Simulation summary

Compound	Space group	Case	Functional	Result
Ir2AgAuSn8	I4/mmm	+4.5% shear strain between [001] and [100]	MACE-MPA-0 (machine-learned potential)	lowest zone-center optical phonon frequency (negative if imaginary) 53.96 cm⁻¹
KSbTe2	R3m	-	DFT-PBEsol	computed minimum direct energy gap 1.202 eV